r2SCAN predicts that an O atom (bonded to 4 Zn; 3.74 Å from the defect) at an O vacancy (charge +2; the missing O was bonded to 1 In and 3 Zn; nearest metals In at 2.0 Å, Zn at 2.0 Å, Zn at 2.3 Å, Zn at 3.1 Å and Zn at 3.2 Å) in amorphous InGaZnO4 of low density (4.75 g/cm³) (remark: such values missed their lab check; a learned potential made the glass) has a ¹⁷O quadrupolar coupling constant C_Q of -2.12 MHz and a η (EFG) of 0.57.